DFT results

Q: What does r2SCAN on r2SCAN+rVV10 geometries give for a Si atom (bonded to 3 H and N; one of 2 alike) of intact adsorbed trisilylamine on bare monoclinic HfO2(001) (coverage 0.95 per nm²) (remark: the surface is metastable, as it has a lower form; at best metastable, as a reacted form is lower; a bond of the surface opens)?
A: The Bader charge of Si (ground state) is 2.72 e, the Bader charge of Si (with the core hole, counting its charge) is 2.09 e, the adsorbate's gain of Bader electrons with the core hole (which overstates the charge transfer) is 0.14 and the range of the initial-state Si 2p3/2 shifts over the like atoms (highest less lowest) is 0.05 eV.